{"formula": "amorphous multicomponent oxide with In, Ga and Zn cations in a mole ratio of 10:1:1", "case": "In atom (bonded to 5 O; to 4 O without the defect; 3.14 Å from the defect) at an O vacancy with one H 2.3 Å away (charge -1; as H on metal; the missing O was bonded to 3 In; the metals nearest to the vacant site are In at 1.5 Å, In at 1.9 Å, In at 2.3 Å, In at 3.1 Å and In at 3.5 Å)", "xc": "LAK on r2SCAN geometries", "remark": "such values missed their lab check, which had only other elements; a learned potential made the glass; it may ionize in a larger cell; metals trap two of the electrons, and in HSE06 such forms are almost never as stable as charge +1", "¹¹⁵In C_Q [MHz]": 255}
{"formula": "amorphous In-Zn mixed oxide with a molar In-to-Zn ratio of 1:1", "case": "In atom (bonded to 5 O; 3.39 Å from the defect) at interstitial H (charge -1; as H on metal; nearest metals In at 1.9 Å, Zn at 2.0 Å, In at 2.2 Å, In at 3.0 Å and In at 3.4 Å)", "xc": "LAK on r2SCAN geometries", "remark": "such values missed their lab check, which had only other elements; a learned potential made the glass; usually not the lowest form at this charge; includes a lasting rearrangement of the glass", "¹¹⁵In C_Q [MHz]": -157}
{"formula": "amorphous In-Zn oxide (In:Zn = 2:1)", "case": "In atom (bonded to 5 O and 1 H; to 6 O without the defect; 1.98 Å from the defect) at interstitial H (charge -1; as H on metal; nearest metals Zn at 2.0 Å, In at 2.0 Å, Zn at 2.0 Å, Zn at 2.3 Å and Zn at 3.1 Å)", "xc": "DFT (r2SCAN)", "remark": "such values missed their lab check, which had only other elements; a learned potential made the glass; it may ionize in a larger cell; usually not the lowest form at this charge", "¹¹⁵In C_Q [MHz]": -154, "EFG tensor asymmetry": 0.81}
{"formula": "amorphous In-Ga-Zn oxide (In:Ga:Zn = 1:1:2)", "case": "In atom (bonded to 6 O; 3.69 Å from the defect) at an O vacancy holding one H (charge +1; as H on metal; the missing O was bonded to 1 In, 1 Ga and 2 Zn; nearest metals Ga at 1.8 Å, Zn at 2.2 Å, In at 2.5 Å, Zn at 2.9 Å and Ga at 3.2 Å)", "xc": "DFT (r2SCAN)", "remark": "such values missed their lab check, which had only other elements; a learned potential made the glass", "¹¹⁵In C_Q [MHz]": -169, "EFG tensor asymmetry": 0.64}
{"formula": "amorphous In-Ga-Zn oxide (In:Ga:Zn = 2:1:2)", "case": "In atom (bonded to 5 O; 3.93 Å from the defect) at an O vacancy with one H 2.1 Å away (charge -1; as H on metal; the missing O was bonded to 3 In and 1 Zn; the metals nearest to the vacant site are Zn at 1.7 Å, In at 1.7 Å, In at 2.1 Å, In at 2.6 Å and Zn at 3.6 Å)", "xc": "HSE06 on r2SCAN geometries", "remark": "such values missed their lab check, which had only other elements; a learned potential made the glass; it may ionize in a larger cell; metals trap two of the electrons, and in HSE06 such forms are almost never as stable as charge +1", "¹¹⁵In C_Q [MHz]": 164}
{"formula": "amorphous multicomponent oxide with In, Ga and Zn cations in a mole ratio of 5:1:6", "case": "In atom (neighbours O at 2.02, 2.05, 2.06, 2.22 and 2.30 Å; nearest metal Zn at 2.84 Å; 3.43 Å from the defect) at an O vacancy (charge +2; the missing O was bonded to 2 In and 2 Zn; nearest metals In at 2.2 Å, Zn at 2.5 Å, Zn at 2.5 Å, Zn at 2.9 Å and Zn at 3.2 Å)", "xc": "HSE06 on r2SCAN geometries", "remark": "such values missed their lab check, which had only other elements; a learned potential made the glass; includes a lasting rearrangement of the glass", "¹¹⁵In C_Q [MHz]": 265, "EFG tensor asymmetry": 0.41}
{"formula": "In2O3 with an amorphous structure", "case": "In atom (bonded to 6 O; 2.74 Å from the defect) at two interstitial H from a split H2 (charge 0; as one H on metal and a hydroxyl; the metals nearest to either H are In at 1.7 Å, In at 2.7 Å, In at 2.8 Å, In at 2.9 Å and In at 3.2 Å)", "xc": "HSE06 on r2SCAN geometries", "remark": "such values missed their lab check, which had only other elements; a learned potential made the glass; includes a lasting rearrangement of the glass", "¹¹⁵In C_Q [MHz]": 251}
{"formula": "amorphous In-Ga mixed oxide with a molar In-to-Ga ratio of 1:2", "case": "In atom (bonded to 5 O at 2.04 to 2.26 Å), melt-quench model no. 3, without defects", "xc": "DFT (r2SCAN)", "remark": "such values missed their lab check, which had only other elements; a learned potential made the glass", "¹¹⁵In C_Q [MHz]": -169, "EFG tensor asymmetry": 0.58}